First-principles data

(010)-oriented orthorhombic HgCd2S2Se surface (Imm2), t_film = 8.4 Å | r²SCAN+D3(BJ) | calculated VBM–CBM gap: 1.4 eV